{"compound": "gas-phase dissociation TaCl4(OMe)⁺ → TaCl3(OMe)⁺ + Cl", "method": "ωB97M-V//ωB97X-D3(BJ)", "remark": "not checked against measurements", "dissociation energy at 0 K [eV]": 0.53}
{"compound": "CrBr3⁻(g) → CrBr2⁻(g) + Br(g)", "method": "ωB97M-V//ωB97X-D3(BJ)", "remark": "not checked against measurements", "dissociation energy at 0 K [eV]": 3.36}
{"compound": "the gas-phase dissociation WF5(NH2)⁻ → WF4(NH2)⁻ + F", "method": "ωB97M-V//ωB97X-D3(BJ)", "remark": "not checked against measurements", "dissociation energy at 0 K [eV]": 5.47}
{"compound": "gas-phase dissociation InMe2(OCH2CF3)⁻ → InMe2⁻ + OCH2CF3", "method": "ωB97M-V//ωB97X-D3(BJ)", "remark": "not checked against measurements", "dissociation energy at 0 K [eV]": 3.24}
{"compound": "the gas-phase dissociation GeClI3⁺ → GeI3⁺ + Cl", "method": "ωB97M-V//ωB97X-D3(BJ)", "remark": "not checked against measurements", "dissociation energy at 0 K [eV]": 1.81}
{"compound": "WCl3(OH)⁻(g) → WCl2(OH)⁻(g) + Cl(g)", "method": "ωB97M-V//ωB97X-D3(BJ)", "remark": "not checked against measurements; a ground state's spin is unsure", "dissociation energy at 0 K [eV]": 4.63}
{"compound": "gas-phase fragmentation of AlH(SiH3)⁺ to H⁺ and neutral Al(SiH3)", "method": "ωB97M-V//ωB97X-D3(BJ)", "remark": "not checked against measurements", "dissociation energy at 0 K [eV]": 9.01}
{"compound": "the gas-phase dissociation V(NEtMe)⁺ (rearranged) → V + NEtMe⁺ (rearranged)", "method": "ωB97M-V//ωB97X-D3(BJ)", "remark": "not checked against measurements; a ground state's spin is unsure", "dissociation energy at 0 K [eV]": 2.17}
{"compound": "the gas-phase dissociation Mo(CO)⁺ → Mo + CO⁺", "method": "ωB97M-V//ωB97X-D3(BJ)", "remark": "not checked against measurements", "dissociation energy at 0 K [eV]": 8.36}
{"compound": "gas-phase dissociation CrO2Me2⁻ → CrO2Me + CH3⁻", "method": "ωB97M-V//ωB97X-D3(BJ)", "remark": "not checked against measurements; unsure, as CCSD(T) disagrees; the double hybrid and the other functionals disagree", "dissociation energy at 0 K [eV]": 4.96}
{"compound": "Sn(SiCl3)Cl3⁻(g) → Sn(SiCl3)Cl2⁻(g) + Cl(g)", "method": "ωB97M-V//ωB97X-D3(BJ)", "remark": "not checked against measurements", "dissociation energy at 0 K [eV]": 2.07}
{"compound": "gas-phase dissociation Ni(MeCp)F⁻ → NiF + MeCp⁻", "method": "ωB97M-V//ωB97X-D3(BJ)", "remark": "not checked against measurements; the double hybrid and the other functionals disagree", "dissociation energy at 0 K [eV]": 3.05}